Computed values

MgCu2SiSe4 (Pmn21) (uniaxially strained by -1.2% along [010]) was studied in DFT-r2SCAN, where its static dielectric constant equals 9.

Within TPSS, SrIn5 (P6/mmm) is found to have a computed band gap of 0.0 eV.

Mg3Zn3Se5Te (P3m1) was studied in r2SCAN-L, where its computed band gap equals 1.2 eV.

Within DFT (LDA), NiCuSn4 (P4/mmm) (remark: without LO-TO splitting) is found to have a highest zone-center phonon frequency of 177 cm⁻¹.

Zn3CdSSeTe2 (Cm) was studied in PET-MAD-S 1.6 (machine-learned potential), where its volume equals 26 Å³ per atom.

MgPd3Cu2 (P-3m1) was studied in DFT-HSE06, where its volume equals 14 Å³ per atom.

ordered Al0.5Ga0.5O (Cc) was studied in r2SCAN+D3(BJ)-ATM, where its static dielectric constant equals 7.

Within DFT-HSE06, PbCdSe2 (P-4m2) is found to have a lowest optical phonon at the zone centre (negative if imaginary) of -28.65 cm⁻¹.